compound	symmetry	method	computed minimum direct band gap [eV]
Cs3NbSeTe3	R3m	DFT (r2SCAN)	1.704